compound  space group  case  theory  remark  result
D019 Ti3Sn  P63/mmc  (10-10) surface, 10.1 Å film  HSE06  -  calculated band gap 0.00 eV
tetragonal Ba4Sr5Ir  #139  neutral vacant strontium site (14-fold site), 30-atom host supercell, chemical potentials taken from the elemental phases  r2SCAN+SOC  doubtful: it includes the strain energy of another functional's geometry  formation energy 1.39 eV
cubic Zr6AuSn  #200  antimony-for-tin substitution, 1-in-4 replacement  PBEsol  -  density of states within about 0.4 eV of the Fermi level 0.843 states/eV per atom
Pt4CuSn  C2/m  (100) surface, 8.8 Å film  TASK  -  density of states within about 0.2 eV of the Fermi level 0.597 states/eV per atom
trigonal NaBaGaF6  #149  -  GW (G0W0@r2SCAN)  -  calculated widest gap near the Fermi level 10.21 eV; calculated gap between filled and empty levels 10.21 eV
trigonal GaAl3N3As  #156  neutral vacant nitrogen site (next to 1 Al and 3 Ga), calculated in a cell of 32 atoms  mBEEF  -  density of states within about 0.4 eV of the Fermi level 0.123 states/eV per atom
cubic PuIr2  #227  tantalum-for-plutonium substitution, 1-in-8 replacement  rVV10  -  density of states within about 0.4 eV of the Fermi level 2.127 states/eV per atom; spin polarisation near the Fermi level 65.44 %; net spin moment of the cell 34.07 μB; largest spin moment on one atom 4.883 μB
ZrSnS2Se2  C2/m  sheet, 1 layer  r2SCAN+D3(BJ)  -  electron affinity 6.19 eV